When KH2MnPO5 [Pmn21] is calculated with r²SCAN+SOC (remark: not the ground state), the largest spin moment on one atom is 4.572 μB and the largest orbital moment on one atom, in size is 0.000 μB.
When the (101) surface plane of In2Rh [I4/mcm] (d_slab = 6.4 Å) is calculated with DFT-HSE06, the work function is 4.4 eV.
When SnPd4Ag [R3] is calculated with DFT-r2SCAN, the density of states within about 0.4 eV of the Fermi level is 0.519 states/eV per atom, the shear modulus (Hill average) is 42.57 GPa, the Young's modulus (Hill average) is 117.0 GPa, the energy of mixing from Pd5Sn and Ag5Sn in the R32 structure is -3.027 meV/atom, the Poisson's ratio (Hill average) is 0.374 and the longitudinal speed of sound in a polycrystal is 4.342 km/s.
When the (001) surface plane of Ni5Co4 [I4/mmm] (d_slab = 6.9 Å) is calculated with DFT-r2SCAN, the work function is 4.6 eV.
When CrAs2 [Cmc21] is calculated with DFT-PBEsol, the lowest optical phonon at the zone centre (negative if imaginary) is 131.3 cm⁻¹.
When Hg substituting for Li in LiSbF6 [R-3] (1 in 4) is calculated with GW (G0W0 from r²SCAN), the calculated widest gap near the Fermi level is 4.093 eV and the calculated gap between filled and empty levels is 2.731 eV.
When ZnMnCr2F8 [C2/m] is calculated with DFT-r2SCAN (remark: not the ground state), the shortest distance between two atoms is 1.971 Å.
We ran DFT-PBEsol on a neutral Nb-site vacancy (v_Nb) in VNbP [P31m] (periodic cell with 27 atoms) and found that its density of states within about 0.4 eV of the Fermi level is 0.782 states/eV per atom.
When Hf2Se3Te [C2/m] is calculated with HSE06+D3(BJ), the density of states within about 0.4 eV of the Fermi level is 0.092 states/eV per atom.
We ran DFT-r2SCAN on the (110) surface plane of Al4Ru5Nb [P4/mmm] (d_slab = 8.6 Å) and found that its work function is 4.7 eV.
We ran GAM on Zn substituting for B in Ga2BAs2Sb [Cm] (1 in 5) and found that its substitution energy is -0.3 eV.
When the (100) surface of CuIn [I4/m] (4.7 Å film) is calculated with HISS, the work function is 4.3 eV.
When Zn7S2Te5 [R3m] is calculated with DFT-HSE06, the calculated widest gap near the Fermi level is 1.272 eV and the calculated gap between filled and empty levels is 1.272 eV.
When Au2Mg2Ba2Si3Ge [C2] is calculated with DFT-r2SCAN, the volume is 22 Å³/atom.
When Cd at the Mg position (CdMg) (site 3 of 3) in AlPt3Mg2 [Cmmm] (1 out of 12) is calculated with DFT-r2SCAN, the lattice constant a is 4.130 Å, the lattice constant b is 12.40 Å, the lattice constant c is 7.097 Å, the mean distance from the doped site to its 12 nearest neighbours is 2.862 Å and the change in volume per atom is 0.618 %.
We ran DFT-PBEsol on the (110) surface plane of Ni5ZrSc4 [P4/mmm] (d_slab = 8.8 Å) and found that its surface energy is 1.4 J/m2.